Calculated properties

r2SCAN + T-matrix and Boltzmann transport gives the Fe interstitial (Fe_i) in 3C-CSi (+2 charge state, 1 × 10²⁰ defects per cm³, excluding phonon scattering by free carriers) (remark: this method missed its lab check on dopants that give free carriers; the defect's scattering is probably a little low; may not be converged in the phonon mesh) a lattice thermal conductivity κL at room temperature for a boundary mean free path of 20 nm of 28.7 W/(m·K), a lattice thermal conductivity κL at room temperature for a boundary mean free path of 100 nm of 64.0 W/(m·K) and a lattice thermal conductivity κL at room temperature for a boundary mean free path of 1000 nm of 120 W/(m·K).